{"compound": "Ru(0001) with a terrace F density of 1.0 per nm²", "system": "etch step *RuF5 + *F → RuF6(g) (the Ru is an adatom, and takes F from the terrace), A = 1.01 nm² per surface cell", "method": "r2SCAN+rVV10", "remark": "not checked against measurements", "reaction energy (to the adsorbed product in its lowest form found) [eV]": 1.43}
{"compound": "α-cristobalite SiO₂(101) with 4.9 single Si-OH groups per nm²", "system": "reaction O-H* + Mo(NMe2)4 → O-Mo(NMe2)3* + HNMe2 (first ligand exchange), lateral cell area of 1.63 nm²", "method": "RPBE//r2SCAN+rVV10", "remark": "not checked against measurements; a structure isn't fully relaxed", "reaction energy (from the separated reactants to the separated products) [eV]": 0.35}
{"compound": "dissociation step *Al(CH₃)₃Cl → *Al(CH₃)₂Cl + *CH₃ on the (111) facet of Rh", "method": "rev-vdW-DF2", "remark": "this method puts whole depositions too far uphill; a pose with a barely broken bond is lower", "reaction energy (each species adsorbed separately) [eV]": -1.29}
{"compound": "the reaction cyclo[CCHCHCHCH]* → cyclo[CCCHCHCH]* + H* on Mo(110)", "method": "optB88-vdW//rev-vdW-DF2", "remark": "not checked against measurements", "reaction energy (each species adsorbed separately) [eV]": -0.50}
{"compound": "bare Ir(111)", "system": "reaction BuSH → SBu* + H* (by S-H scission; BuSH = butanethiol), 1.02 nm² cell", "method": "r2SCAN+rVV10", "remark": "not checked against measurements", "reaction energy (from the separated reactants to the adsorbed products) [eV]": -2.78}
{"compound": "reaction Ti(N(CH3)2)2(NH3)* → Ti(N(CH3)2)2(NH2)* + H* on N/Ti-terminated TiN(100)", "method": "optB88-vdW//rev-vdW-DF2", "remark": "this method puts whole depositions too far uphill", "reaction energy (each species adsorbed separately) [eV]": -0.36}